Computed values

Hf4Cs8AsF21 (space group #150) by r²SCAN, harmonic → lowest Γ-point optical phonon frequency (r2SCAN, negative if imaginary) -34 cm⁻¹, maximum Γ-point phonon frequency ω_max (r²SCAN, no non-analytic term correction) 579 cm⁻¹, minimum r2SCAN phonon frequency at cell-doubling zone-boundary points (negative if imaginary) -34 cm⁻¹, softest unstable phonon frequency calculated with the r2SCAN functional (negative, or 0 if there is none) -34 cm⁻¹, phonon cutoff frequency from r2SCAN 580 cm⁻¹
SbB2H6Br3 (space group #8) by PBE0 → bandgap calculated with the PBE0 hybrid functional 3.69 eV
FeAsS (space group P21/c), temperature: 300 by Boltzmann equation in PET-MAD, on a structure that the potential relaxed and DFT didn't → direction-averaged lattice thermal conductivity at room temperature from the phonon BTE with a machine-learning interatomic potential 28.98 W/m-K, largest principal value of the lattice thermal conductivity tensor at room temperature (machine learning interatomic potential, phonon BTE) 30.65 W/m-K, lowest directional lattice thermal conductivity at room temperature from the Boltzmann transport equation with a machine-learning interatomic potential 26.39 W/m-K, ratio of κL along the most conductive direction to that along the least conductive at room temperature (Boltzmann transport, ML interatomic potential) 1.16, average isotopically pure lattice thermal conductivity at room temperature (BTE, machine-learning potential) 29.31 W/m-K, mean ratio of phonon linewidth to phonon frequency at room temperature from the Boltzmann equation with MLIP force constants 0.3 %
ordered Mg2.5Hg0.5Ga1.5Al0.5 (space group #160), wavelength: 800, thickness: 10 by PBE, for the best-conducting or the mean polarisation → energy of the first plasmon for the polarisation of highest conductivity or averaged over polarisations 12.60 eV